Simulation summary

1. cubic Cu (copper) (Fm3̄m), Ta-O pair (Ta on Cu's site and interstitial O), 108-site supercell, pair separation 4.13 Å, 1 common host neighbor, O coordinated by 6 Cu: RPBE on rescaled r2SCAN geometries (remark: not checked against measurements) binding energy (positive if they attract) 0.073 eV
2. rhombohedral Ta₂Be₁₇ (R3̄m), r2SCAN lattice parameters and atomic positions: HSE06 + Boltzmann transport with a constant mean free path (remark: not checked against measurements) transverse orbital magnetoresistance Δρ/ρ (averaged over three axes, with field times mean free path at 100 T nm) 1.7 %, transverse orbital magnetoresistance Δρ/ρ (averaged over three axes, with field times mean free path at 1000 T nm) 43 %, longitudinal orbital magnetoresistance Δρ/ρ (averaged over three axes, with field times mean free path at 100 T nm) 1.1 %, longitudinal orbital magnetoresistance Δρ/ρ (averaged over three axes, with field times mean free path at 1000 T nm) 34 %